Calculated properties

When ilmenite SnZnO3 (+3% biaxial strain parallel to (0001)) is calculated with PBEsol, the out-of-plane strain normal to (0001) is -2.673 %.

We ran PBEsol on Zn5La in No. 191 (-0.8% biaxial strain parallel to (0001)) and found that its out-of-plane strain normal to (0001) is 0.564 %.